Ti solutes at the coherent Σ3 (112) twin, tilt axis [1-10], in bcc W, substituting for W, 2.71 solute atoms per nm² by r²SCAN + Landauer transport (remark: this method missed its lab check on pure metals' clean boundaries; the solute hardly binds there; the solute's site lies off the boundary plane; may not be converged) -> Δγ_GB (specific resistance change from the clean GB) 0.149 fΩ m², resistance-area product 1.14 fΩ m², electron reflection coefficient R (mean) 48.9 %, Landauer conductance per unit area 0.4276 ×10¹⁵ S/m²
P at the Σ9 (114)[1-10] symmetric tilt grain boundary in fcc Rh, substituting for Rh, 0.82 solute atoms per nm² by LAK + Landauer transport (remark: the same calculation in r2SCAN missed its lab check on pure metals' clean boundaries; may not be converged) -> Δγ_GB (specific resistance change from the clean GB) 0.045 fΩ m², resistance-area product 0.444 fΩ m², electron reflection coefficient R (mean) 51.5 %, Landauer conductance per unit area 1.160 ×10¹⁵ S/m²
Ni-containing symmetric tilt CSL boundary Σ13 (320)[001] in fcc-Cu, substituting for Cu, 1.45 solute atoms per nm² by PBEsol + Landauer transport (remark: the same calculation in r2SCAN missed its lab check on pure metals' clean boundaries; the solute hardly binds there; the solute's site lies off the boundary plane; may not be converged) -> Δγ_GB (specific resistance change from the clean GB) 0.022 fΩ m², resistance-area product 0.138 fΩ m², electron reflection coefficient R (mean) 13.9 %, Landauer conductance per unit area 1.004 ×10¹⁵ S/m²